| crystal | symmetry | theory | computed E_gap [eV] |
|---|---|---|---|
| Au2BaGeSe4 | I222 | HSE06 | 1.48 |